{"formula": "CaBiAsO6", "sg": "P312", "xc": "DFT-r2SCAN", "mean electronic relative permittivity": 3.954, "long-wavelength refractive index (mean over directions)": 1.988, "birefringence (extraordinary less ordinary index)": -0.320}